Al5SiAs4 [I-4] | r²SCAN, from the optical spectrum | intraband plasma energy ħω_p: 2.72 eV
Ca$_3$InLaO$_4$ [#107] | r²SCAN, from the optical spectrum | intraband plasma energy ħω_p: 2.33 eV
Al$_2$CN$_2$W [#160] | r²SCAN, from the optical spectrum | intraband plasma energy ħω_p: 2.33 eV
BaLi$_2$Sc$_2$Te$_6$Y$_2$ [#166] | r²SCAN, from the optical spectrum | intraband plasma energy ħω_p: 2.64 eV